Computed values

RPBE-D3//r2SCAN+rVV10 run on Hf(NEtMe)4 adsorbed on Si(100)-(2×1), with one Cl on each dimer atom, coverage 0.42 per nm², intact (remark: not checked against measurements; the gap nearly closes, so it's sensitive to the cell and method) finished: adsorption energy, defined as E(adsorbate/surface) − E(surface) − E(free adsorbate) = -0.60 eV
r2SCAN+rVV10 run on atomic O adsorbed on α-cristobalite SiO2(101) with 4.9 Si-H per nm², coverage 0.61 per nm² (remark: not checked against measurements; at best metastable, as a reacted form is lower in r2SCAN+rVV10; a bond of the surface opens) finished: adsorption energy, defined as E(adsorbate/surface) − E(surface) − E(free adsorbate) = -1.26 eV, E_ads (vs. ½ O₂) = 1.57 eV
rev-vdW-DF2//r2SCAN+rVV10 run on imidazole adsorbed on amorphous HfO2 with 6.7 OH per nm², coverage 0.84 per nm², intact (remark: not checked against measurements; one small patch, and a learned potential made the glass) finished: adsorption energy, defined as E(adsorbate/surface) − E(surface) − E(free adsorbate) = -1.34 eV